Computed values

crystal  case  theory  remark  result
the gas-phase protolysis SiH(CH3)3 + HI → SiI(CH3)3 + H2  -  ωB97X-D3(BJ)  -  activation entropy at 298 K and 1 bar (from separated reactants, singlet path) -139.8 J/(mol K); zero-point contribution to the activation enthalpy (from separated reactants, singlet path) 6.6 kJ/mol
RhCl on CO-precovered Rh(211) (5.6 CO/nm²)  1.07 nm² cell  rev-vdW-DF2  -  net Bader charge on the adsorbate -0.16 e; work function change on adsorption -0.10 eV; highest harmonic wavenumber of the adsorbate 242 cm-1
Mo(110) slab with a p(2×1) array of O adatoms in threefold-coordinated hollows (½ monolayer)  surface O atom (bonded to 3 Mo, and to Zr of the adsorbate; 0.1 Å above the adsorbate-free surface's top heavy atom; one of 2 alike) beside intact adsorbed ZrCp(NMe2)3, coverage 0.89 per nm²  RPBE ΔSCF on r²SCAN+rVV10 geometries  its lab check passed, but had no case like this; at best metastable, as a reacted form is lower  core-level O 1s binding energy (from the Fermi level, calibrated to one measured line) 530.68 eV
non-crystalline Ga-Zn oxide of metal composition Ga:Zn = 5:1  O atom (bonded to 3 Ga; 2.81 Å from the defect) at an O vacancy (charge 0; the missing O was bonded to 3 Ga; nearest metals Ga at 1.5 Å, Ga at 1.6 Å, Ga at 2.2 Å, Ga at 3.4 Å and Ga at 3.7 Å)  LAK on r²SCAN geometries  such values missed their lab check; a learned potential made the glass  quadrupole coupling C_Q of ¹⁷O 4.13 MHz
the gas-phase reaction Co(MeCp)(CO)2 + H2 → CoH(CO)2 + MeCpH  -  PBE0-D3(BJ)  not checked against measurements; the saddle lies below the separated products; the products need a change of spin; oxidative addition wasn't searched  activation enthalpy at 298 K (one step, from separated reactants) 201.7 kJ/mol; activation entropy at 298 K and 1 bar (one step, from separated reactants) -117 J/(mol K)
cyclo[C(CH3)(SiH3)CHCHCHCH] adsorbed on Si-terminated PtSi(011) (axes b < a < c)  -  detailed balance with unit sticking on rev-vdW-DF2  this method missed its lab check on binding energies  log10 of the desorption rate constant in s⁻¹ (200 °C) 0.0; log10 of the desorption rate constant in s⁻¹ (300 °C) 3.2; log10 of the desorption rate constant in s⁻¹ (400 °C) 5.5
interstitial N at the Σ3 (111)[1-10] symmetric tilt grain boundary in fluorite NiSi2  one solute atom per 0.88 nm²  RPBE  not checked against measurements  Rice-Wang change in the work of separation per solute atom (negative if embrittling) (solute left where the cleavage finds it) 0.17 eV
[Ti(H3SiO4)(OH)3(H2O)2] in aqueous solution  distorted octahedral, singlet, ligand bound by 1 O, protonated at O ×3; ligand, in any protonation state: silicate  ωB97M-V/SMD//B3LYP-D4 with no outer waters  -  Wiberg bond order from Ti to the ligand's O 0.78; lowest Wiberg bond order from Ti to hydroxide 0.76; highest Wiberg bond order from Ti to hydroxide 0.98; lowest Wiberg bond order from Ti to water 0.19; highest Wiberg bond order from Ti to water 0.27
amorphous In2O3  O atom (bonded to 4 In; 2.89 Å from the defect) at an O vacancy holding one H (charge +1; as H on metal; the missing O was bonded to 3 In; nearest metals In at 2.2 Å, In at 2.2 Å, In at 2.3 Å, In at 3.8 Å and In at 3.8 Å)  DFT (r2SCAN)  such values missed their lab check; a learned potential made the glass  quadrupole coupling C_Q of ¹⁷O 1.61 MHz; field-gradient asymmetry η 0.86
HF(ads) on clean Ti(0001)  coverage 0.84 per nm², reacted: split into F (on Ti) and H (on Ti), 1 F-H bond opened  r²SCAN+rVV10  the slab's magnetism is unchecked; the slab's magnetism is probably much exaggerated  nonlocal dispersion term of the adsorption energy -0.10 eV
acid ionization of [Hf(C4H3O6)(OH)(H2O)3] to [Hf(C4H3O6)(OH)2(H2O)]⁻ and H⁺ with loss of H2O in aqueous solution  ligand, in any protonation state: L-tartrate  PBE0-D3(BJ)/SMD//B3LYP-D4 with no outer waters and a literature proton hydration energy  the same calculation in ωB97M-V/SMD missed its lab check; the method's mean absolute error on like measurements is 4.1 log units  pKa at 25 °C 1.6
[Ta(NO3)(OH)4(H2O)] in aqueous solution  octahedral, singlet, ligand bound by 1 O; ligand, in any protonation state: nitrate  ωB97M-V/SMD//B3LYP-D4 with 12 explicit outer waters  -  total intrinsic atomic orbital charge on the outer waters 0.16 e